DFT results

r²SCAN gives the (110) surface of AlTiN2 (space group P4/mmm) a work function of 2.43 eV.
r²SCAN gives a (311)-oriented ZrTaRu₂ surface (space group P4/mmm, no. 123) a work function of 3.79 eV.
r²SCAN gives a (0001)-oriented MnNi₂Pt₃ surface (space group P-3m1, no. 164) a work function of 4.83 eV.
r²SCAN gives a (010)-oriented Sm₂ReBC surface (space group Pnma, no. 62) a work function of 3.45 eV.
r2SCAN+rVV10 gives the (101) surface of Ba2Bi (space group I4/mmm) a work function of 2.27 eV.
r²SCAN predicts that a (211)-oriented Li₈Sr surface (space group I4/mmm, no. 139) has a work function of 2.91 eV.
r²SCAN predicts that a (100)-oriented MnFe₂Si₃ surface (space group Cmmm, no. 65) has a work function of 4.81 eV.
r²SCAN gives a (110)-oriented MgNbOsIr surface (space group F-43m, no. 216) a work function of 4.43 eV.
optB86b-vdW predicts that a (0001)-oriented 2H-niobium disulphide surface (space group P6₃/mmc, no. 194) has a work function of 6.26 eV.
r²SCAN predicts that a (201)-oriented SrRu₂O₄ surface (space group P2₁/m, no. 11) has a work function of 2.97 eV.
r²SCAN gives a (012)-oriented Pt₂Sb surface (space group Pnma, no. 62) a work function of 4.72 eV.
r²SCAN predicts that a (001)-oriented KSc₂OTe₂ surface (space group P4/mmm, no. 123) has a work function of 1.29 eV.
PBEsol predicts that a (102)-oriented BaPtAu₂Ga₄ surface (space group P4/mmm, no. 123) has a work function of 3.70 eV.
r²SCAN predicts that a (211)-oriented Y₃Pd₂ surface (space group P4/mbm, no. 127) has a work function of 3.22 eV.
r²SCAN predicts that the (112) surface of ZrIrGa2 (space group Cmcm) has a work function of 4.15 eV.
r²SCAN gives a (031)-oriented Re₃Ni₂Ir surface (space group Pmma, no. 51) (nonmagnetic calculation) a work function of 5.02 eV.
r²SCAN predicts that a (10-10)-oriented ordered Sc₁.₅Al₀.₅N surface (space group P6₃/mmc, no. 194) has a work function of 3.09 eV.
r²SCAN gives a (0001)-oriented Pd₂Cu surface (space group P-3m1, no. 164) a work function of 5.21 eV.
r²SCAN gives a (01-12)-oriented Sr₂Rh₃ surface (space group R-3m, no. 166) a work function of 2.46 eV.
r²SCAN gives a (112)-oriented TiV₂Tc₂ surface (space group P4/mmm, no. 123) a work function of 4.18 eV.
r²SCAN gives a (201)-oriented BaPd₂Sn surface (space group Pnma, no. 62) a work function of 3.18 eV.
vdW-DF-cx predicts that a (11-26)-oriented Sc₂TaS₆ surface (space group R-3, no. 148) has a work function of 6.34 eV.
r2SCAN+rVV10 gives a (011)-oriented Cr₃O₅ surface (space group Cmcm, no. 63) a work function of 4.56 eV.
r²SCAN predicts that a (100)-oriented V₃WRe₅Al surface (space group I4/mmm, no. 139) has a work function of 4.87 eV.